Simulation summary

When rhombohedral PtCoH₆ in R3̄ is calculated with r2SCAN, the total magnetic moment per atom is 0.12 μB per atom.
We ran HSE06+D3 on LaPtI in P-3m1 (+0.75% biaxial strain in the (0001) plane) and found that its lowest optical-branch frequency at the BZ center (negative for an imaginary mode) is 41.92 1/cm.
We ran PBEsol on trigonal Ru₂Nb₂TaN₅ in P3m1 and found that its lowest optical-branch frequency at the BZ center (negative for an imaginary mode) is -183.9 1/cm.
When monoclinic AlKSe₂ in C2 is calculated with r2SCAN, the cell volume per atom is 34.3 Å³ per atom.
When rhombohedral In₂Ga₃AsBi₄ in R3m is calculated with HSE06, the computed Eg is 0.00 eV.
When orthorhombic PtV₅ in Cmmm is calculated with HSE06, the density of states within about 0.2 eV of the Fermi energy is 0.423 states/eV per atom, the polycrystalline shear modulus in the Voigt-Reuss-Hill approximation is 90.49 GPa, the Young's modulus (Voigt–Reuss–Hill average) is 241.1 GPa, the Voigt-Reuss-Hill Poisson ratio ν_VRH is 0.332, the aggregate compressional wave velocity VP is 6.177 km s⁻¹ and the S-wave velocity of the polycrystalline material is 3.097 km s⁻¹.
We ran r2SCAN+D3(BJ) on triclinic TiHf₂Se₃S₃ in P1 (P = 1.5 GPa) (remark: without LO-TO splitting) and found that its highest-frequency Γ mode without LO–TO splitting is 327 1/cm.
We ran OFR2 on NbPtCu2 in P4/mmm and found that its density of states within about 0.2 eV of the Fermi energy is 1.171 states/eV per atom and its average electron speed at the Fermi level is 2.999 10⁵ m/s.